Ta2W3Au2(001) surface [#139] by GGA-PBEsol → work function 5.10 eV
Na2HgGeO4 [C2/c] by a fit to the RPA's screening (on r2SCAN's bands) → inverse range of the screening 1.27 Å⁻¹
DyHCl [P4/nmm] by r2SCAN meta-GGA → density 6.41 g/cm³, energy above competing phases 239 meV/atom, states at Fermi level 0.45 per eV per atom
ordered Ga0.5Al0.5IrTe4 [#3] by r2SCAN+D4 → shear modulus 27 GPa, Young's modulus 69 GPa
AgZnTe2 [#122] by r2SCAN meta-GGA → calculated band gap 0.00 eV
OsGa2 [#139] by r2SCAN meta-GGA → density 12.97 g/cm³, cohesive energy 4.77 eV/atom, states at Fermi level 0.014 per eV per atom
In4Ga3O9(AsO4) [#148] by r2SCAN+rVV10 → volume 11.4 Å³ per atom
Sr4LaAsSe4 [#139] by HSE06 hybrid DFT → calculated band gap 0.76 eV